compound, symmetry, system, theory, remark, result
SrSc2SnO6, "R32, #155", under an applied pressure of 12 GPa, PBE, -, lattice constant a 5.574 Å; lattice constant c 13.63 Å; density 5.329 g/cm³; mean distance to the nearest neighbour 2.025 Å; shortest distance from O to its first shell of neighbours 1.989 Å; longest distance from O to its first shell of neighbours 2.154 Å
Mg3SSe2, P-6m2, -, PBE, -, volume 20.1 Å³ per atom
Cd3Zn3S5Se, "Cm, #8", -, PBE+D3(BJ), -, calculated band gap 1.34 eV
HfZrTi2Ge4Si4, "C2, #5", -, PBE, -, density of states within about 0.4 eV of the Fermi level 0.341 states/eV per atom
ZnSO4, "F-43m, #216", -, PBE, -, calculated band gap 4.50 eV
Na8Ti3SnO12, "C2, #5", -, LDA, -, calculated smallest direct gap 2.892 eV
ScZn3Ag4, "Im-3m, #229", -, LDA, -, density of states at the Fermi level 0.508 states/eV per atom
HgBi3, "Pm-3m, #221", -, LDA, doubtful, mean Fermi velocity 5.854 10⁵ m/s
Ca2LaTaO6, "Pmm2, #25", -, PBEsol, -, formation energy -2.97 eV per atom
HfTi3N4, "C2/m, #12", -, PET-OMat-S (machine-learned potential), -, volume 10.2 Å³ per atom
TaSbI, "P3m1, #156", -, LDA, -, volume 25.1 Å³ per atom
KTaO3, Pm-3m, +1.6% biaxial strain in the (111) plane, PBE, -, "energy relative to the unstrained cell 7.244 meV/atom; mean in-plane stress, positive in tension 5.566 GPa"